Simulation summary

Q: What does r2SCAN meta-GGA give for IrPt3Si4Sr4 (space group I-42m, tetragonal)?
A: The V/N is 24.7 Å³ per atom.

Task: estimate the r2SCAN+D3(BJ) result for SV2 (space group P4/nmm, tetragonal).
Answer: V/N 13.8 Å³ per atom

Task: estimate the rVV10 result for Cl2OOs (space group Immm, orthorhombic).
Answer: V/N 18.7 Å³ per atom

Q: What does r2SCAN meta-GGA give for HfZr2N (space group Immm)?
A: The V/N is 18.1 Å³ per atom.

Task: estimate the DFT-LDA result for Ag2CoNb4 (space group Cmmm, orthorhombic).
Answer: V/N 15.9 Å³ per atom

Q: What does r2SCAN meta-GGA give for La4Mn2NiPt5Si8 (space group Fmm2, orthorhombic)?
A: The V/N is 18.0 Å³ per atom.

Task: estimate the DFT (PBEsol) result for FeSbSe (space group P2_1/c, monoclinic).
Answer: V/N 17.5 Å³ per atom

Task: estimate the MACE-MPA-0 (machine-learned potential) result for Co5Pt4 (space group I4/mmm, tetragonal).
Answer: V/N 13.3 Å³ per atom